Computed values

cubic Sc₃AsSe₃ [I4₁32]; r2SCAN+rVV10; net magnetic moment μ 0.0 μB/atom
monoclinic AlNbCl₈ [C2/c]; the study of doping limits (r2SCAN+rVV10, against HSE06's band edges); depth of the n-type pinning level below the bottom of the conduction band -0.66 eV
BiTeOF7 [Cc]; r2SCAN+rVV10; energy gain on self-trapping of an excess electron 1.56 eV; energy of the self-trapped electron level below the conduction band edge 3.29 eV; small electron polaron binding energy on a metal or metalloid site 1.56 eV
cubic HgBe₇Te₈ [F4̄3m]; r2SCAN+rVV10; mean atomic volume 24 Å3/atom
orthorhombic Ti₄Ge₂N₃ [Cmce]; r²SCAN; ρ_calc 5.85 g/cm³; E_compound − E_competing phases 111 meV atom⁻¹; E_coh 5.88 eV atom⁻¹; density of states at the Fermi energy 0.38 per eV per atom
hexagonal Ge₇Nb₃N₁₂ [P6₃/mcm]; r²SCAN; shear modulus of elasticity 68 GPa; modulus of elasticity in tension 174 GPa
orthorhombic PbCd₂O₄ [Pbam], (101) face; r²SCAN; specific surface energy 0.9 J/m^2
tetragonal HgGa₂S₄ [I4̄], (100) face; HSE06, as a correction to r2SCAN+rVV10 (remark: about 0.4 eV less on a face of like energy); HSE06 ionisation potential (IP) for the lowest-energy facet 7.44 eV; depth of the HSE06 conduction band minimum below the vacuum level 4.65 eV
hexagonal Zr₂CO [P6₃mc]; r²SCAN; compression modulus 209 GPa
triclinic Ni₇RhAs₇Se₈S [P1]; r²SCAN; mean atomic volume 17 Å3/atom
orthorhombic Rh₅AgIn₆ [Pmmm]; r2SCAN+rVV10; mean atomic volume 17 Å3/atom
Ru2Si3 [Pbcn]; r²SCAN; heat of formation -0.6 eV atom⁻¹